Calculated properties

- PtIrP (F4̄3m, no. 216): DFT (PBEsol) calculated density 15.84 g/cm^3, total density of states (TDOS) at EF 0.66 per eV per atom
- SnICl (Pnma, no. 62): r2SCAN+rVV10 calculated density 5.12 g/cm^3, energy relative to the most stable decomposition products 21 meV per atom, cohesion energy 2.94 eV per atom
- NbTe (niobium monotelluride) (P6̄m2, no. 187): r2SCAN+rVV10 calculated density 8.54 g/cm^3, energy relative to the most stable decomposition products 277 meV per atom, cohesion energy 4.87 eV per atom, total density of states (TDOS) at EF 0.65 per eV per atom
- PbBa₂ (Pnma, no. 62): r2SCAN meta-GGA calculated density 5.88 g/cm^3, energy relative to the most stable decomposition products -90 meV per atom, cohesion energy 3.04 eV per atom
- Na₄KCl₅ (P6₃/mmc, no. 194): r2SCAN+rVV10 calculated density 2.21 g/cm^3, energy relative to the most stable decomposition products 14 meV per atom, cohesion energy 3.36 eV per atom
- Bi₄Ti₃O₁₂ (BIT) (Cc, no. 9): r2SCAN meta-GGA calculated density 7.96 g/cm^3, energy relative to the most stable decomposition products -14 meV per atom, cohesion energy 5.30 eV per atom; vs measured: Bi4Ti3O12 (orthorhombic, Aea2): density 7.85 g/cm³
- BaNH (barium imide) (I4mm, no. 107): r2SCAN meta-GGA calculated density 4.84 g/cm^3, energy relative to the most stable decomposition products -81 meV per atom, cohesion energy 3.79 eV per atom
- AcKO₂ (R3̄m, no. 166): r2SCAN meta-GGA calculated density 6.14 g/cm^3, energy relative to the most stable decomposition products -88 meV per atom, cohesion energy 5.29 eV per atom
- ZrCdTeO₆ (P312, no. 149): r2SCAN meta-GGA calculated density 5.98 g/cm^3, cohesion energy 4.88 eV per atom
- Bi₂AgRbO₄ (C2/m, no. 12): r2SCAN meta-GGA calculated density 6.63 g/cm^3
- AlIr₂Lu₂ (Immm, no. 71): DFT (PBEsol) calculated density 13.44 g/cm^3, total density of states (TDOS) at EF 0.44 per eV per atom
- chalcopyrite zinc germanium diphosphide: r2SCAN meta-GGA calculated density 4.17 g/cm^3, energy relative to the most stable decomposition products -42 meV per atom, cohesion energy 3.32 eV per atom; vs measured: density 4.12 g/cm³ (single crystal)
- SnSeS (P2/m, no. 10): r2SCAN+rVV10 calculated density 5.14 g/cm^3, energy relative to the most stable decomposition products 7 meV per atom, cohesion energy 3.56 eV per atom
- NaAuSe (Cmcm): r2SCAN+rVV10 calculated density 6.91 g/cm^3, energy relative to the most stable decomposition products 27 meV per atom, cohesion energy 3.22 eV per atom
- WZnO₂Cl₄ (I4̄m2, no. 119): optB86b-vdW calculated density 3.96 g/cm^3
- Li2Ba3CuAs3 (P-6m2): r2SCAN+rVV10 calculated density 5.07 g/cm^3, energy relative to the most stable decomposition products 27 meV per atom, cohesion energy 3.65 eV per atom